Q: What does DFT (r2SCAN) give for an O atom (of a hydroxyl; neighbours Ga at 1.97 Å (which has 4 O), In at 2.19 Å (6 O); H at 0.969 Å; 0.97 Å from the defect) at interstitial H (charge -1; as a hydroxyl; nearest metals Ga at 2.4 Å, Ga at 2.5 Å, Zn at 2.5 Å, Ga at 2.8 Å and In at 2.8 Å) in InGaZnO$_{4}$ (amorphous, quench rate = 3 K/ps) (remark: not checked against measurements; a learned potential made the glass; the structure isn't a minimum in HSE06; metals trap two of the electrons, and in HSE06 such forms are almost never as stable as charge +1; includes a lasting rearrangement of the glass; without the cell's charged background, about 0.2 eV higher per unit of positive charge; with the core hole its sign may differ)?
A: The initial-state contribution to the O 1s binding energy shift from the average over O atoms in the defect-free film is 0.22 eV and the initial-state ΔBE(O 1s) vs. the same atom without the defect is 0.70 eV.

Q: What does dielectric-dependent range-separated hybrid r2SCAN give for O replacing B next to a vacant N site in a free-standing h-BN monolayer (remark: the same atoms are lower as another defect; such values missed their lab check)?
A: The donor level (0/+1) above E$_{v}$ is 1.26 eV, the vacuum-referenced (+1/0) charge transition level is -6.59 eV, the acceptor ionization energy (-1/0) is 6.24 eV and the vacuum-referenced (0/-1) charge transition level is -1.61 eV.

Q: What does CCSD(T)//PBE0-D3(BJ) give for the gas-phase reaction TiCp(NMe2)3 → TiCpH(NMe2)2 + MeN=CH2 (remark: not checked against measurements)?
A: The enthalpy of activation, ΔH‡, at T = 298 K for one step is 208.4 kJ mol⁻¹.

Q: What does DFT (r2SCAN) give for Sc on Ru's site at the I2 stacking fault on (0001) in Ru (space group P63/mmc) (remark: this method missed its lab check)?
A: The change in fault energy per 1% of sites, estimated for a dilute random solid solution is -30.3 mJ/m².